{"formula": "Ag₅Al₄", "sg": "Immm, orthorhombic", "xc": "PBEsol", "lowest zone-center optical phonon frequency (negative if imaginary) [cm^-1]": 38.24}
{"formula": "In₃AlGa₂P₃Sb₃", "sg": "P31m, trigonal", "case": "constrained to the In₃AlGa₂As₃Sb₃ lattice", "xc": "r2SCAN", "C44 [GPa]": 25.72, "isotropic Poisson ratio (VRH)": 0.224, "longitudinal sound velocity vl (polycrystalline) [km/s]": 4.386, "transverse wave speed cT in a polycrystalline solid [km/s]": 2.617, "θD from the mean sound velocity [K]": 281.4}
{"formula": "Li₂RhGa", "sg": "F-43m, cubic", "case": "biaxial ε∥ = -1.2%, (001) plane", "xc": "rev-vdW-DF2", "remark": "without LO-TO splitting", "top zone-centre optical mode [cm^-1]": 441}
{"formula": "La₂FePdGe₄", "sg": "Amm2, orthorhombic", "case": "nonmagnetic calculation", "xc": "PBEsol", "mean atomic volume [A^3/atom]": 19.7}
{"formula": "NbRu₄Al₃", "sg": "P4/mmm, tetragonal", "xc": "r2SCAN", "mean density of states in a window of roughly ±0.2 eV centred on EF [states/eV per atom]": 0.506, "G_VRH [GPa]": 118.8, "Young's modulus (Voigt–Reuss–Hill average) [GPa]": 304.6, "C11 [GPa]": 398.3, "C12 [GPa]": 146.2, "C13 [GPa]": 151.0}
{"formula": "LuNbO₄", "sg": "I4₁/amd, tetragonal", "xc": "N12", "strong-absorption onset (α = 10 μm⁻¹) [eV]": 5.001, "optical reflectance for 589 nm light [%]": 13.57, "refractive index at a wavelength of 589 nm": 2.166, "extinction coefficient at 589 nm": 0.000, "refractive index at a wavelength of 193 nm": 2.540, "extinction coefficient at 193 nm": 1.178}
{"formula": "Al₄P₃Bi", "sg": "I-42m, tetragonal", "xc": "HSE06", "formation energy from the elements [eV atom⁻¹]": -0.49}
{"formula": "As₂S₃", "sg": "Pnma, orthorhombic", "xc": "r2SCAN+rVV10", "CBM effective mass [m_e]": 0.36}
{"formula": "ordered GaSe₀.₂S₀.₈", "sg": "Immm, orthorhombic", "xc": "PET-OMAD-S (machine-learned potential)", "mean atomic volume [A^3/atom]": 18.1}
{"formula": "Ga₂Al₄AsP₅", "sg": "P3m1, trigonal", "xc": "r2SCAN", "mean atomic volume [A^3/atom]": 20.8}
{"formula": "Ga2TeS", "sg": "P4/mmm", "xc": "r2SCAN", "mean density of states in a window of roughly ±0.2 eV centred on EF [states/eV per atom]": 0.326, "average Fermi velocity [10⁵ m/s]": 9.317}
{"formula": "ordered Ta₀.₅Nb₀.₅Co₂", "sg": "P-3m1, trigonal", "xc": "r2SCAN", "a [Å]": 4.783, "c [Å]": 7.859, "mass density [g/cm^3]": 10.87, "mean nearest-neighbour (NN) spacing [Å]": 2.506}
{"formula": "Sr2Se3", "sg": "P-1", "xc": "HSE06", "remark": "without LO-TO splitting", "top zone-centre optical mode [cm^-1]": 165}
{"formula": "Ga2AlPSe3", "sg": "Cm", "xc": "PBEsol", "mean atomic volume [A^3/atom]": 23.0}
{"formula": "In₄AlP₄Sb", "sg": "Imm2, orthorhombic", "case": "biaxial ε∥ = -1.5%, (001) plane", "xc": "r2SCAN", "strong-absorption onset (α = 10 μm⁻¹) [eV]": 2.404, "optical reflectance for 589 nm light [%]": 32.04, "refractive index at a wavelength of 589 nm": 3.582, "refractive index at a wavelength of 193 nm": 1.242, "extinction coefficient at 193 nm": 2.498}
{"formula": "hexagonal YSi₂", "case": "+2% strain applied along the [0001] axis", "xc": "mBEEF", "mean density of states in a window of roughly ±0.2 eV centred on EF [states/eV per atom]": 0.523, "average Fermi velocity [10⁵ m/s]": 7.245, "uniaxial stress σ (positive in tension) [GPa]": 2.078}
{"formula": "Mg4Pd3In", "sg": "P4/mmm", "xc": "PBEsol", "lowest zone-center optical phonon frequency (negative if imaginary) [cm^-1]": 66.82}
{"formula": "AuCrS₂", "sg": "P2/c, monoclinic", "xc": "PBEsol+SOC", "remark": "not the ground state", "net magnetization [μB/atom]": 0.75}
{"formula": "Ca₃CdZn₂N₂As₂", "sg": "Pm, monoclinic", "xc": "TASK", "theoretical band gap [eV]": 1.01}
{"formula": "NbSn2", "sg": "Fddd", "xc": "r2SCAN", "formation energy from the elements [eV atom⁻¹]": -0.12}
{"formula": "RbYbO₂", "sg": "R-3m, rhombohedral", "xc": "PBEsol", "CBM effective mass [m_e]": 0.55}
{"formula": "Sc2CoVO6", "sg": "R3", "xc": "r2SCAN", "mean atomic volume [A^3/atom]": 10.7}
{"formula": "Nb2TaAu2", "sg": "I4/mmm", "xc": "PBEsol", "bulk modulus K [GPa]": 202}
{"formula": "Na₂MgTiS₄", "sg": "I-42m, tetragonal", "xc": "r2SCAN", "C13 [GPa]": 13.63, "C33 [GPa]": 121.1, "C44 [GPa]": 4.37, "isotropic Poisson ratio (VRH)": 0.362}